## TlNiScF6 (P312)
PBEsol results
atomic volume: 17 Å^3/atom

## Na3Tl3Ga2N6 (P-6, no. 174)
LDA results
atomic volume: 15 Å^3/atom

## B2S2O9 (C2, no. 5)
rev-vdW-DF2 results
atomic volume: 11 Å^3/atom

## Ni8Zn (I4/mmm), +2% uniaxial strain along [110]
PBEsol results
atomic volume: 11 Å^3/atom

## Mg3Y3PtCuAl (P-6, no. 174)
BEEF-vdW results
atomic volume: 22 Å^3/atom

## Sc2BiSbSe6 (Cm)
MACE-MPA-0+D3(BJ) (machine-learned potential) results
atomic volume: 25 Å^3/atom

## HfTiNi2Cu2In2 (I-4, no. 82)
MACE-MPA-0 (machine-learned potential) results
atomic volume: 16 Å^3/atom

## Sc3SnP2 (P63/mmc, no. 194)
HISS results
atomic volume: 21 Å^3/atom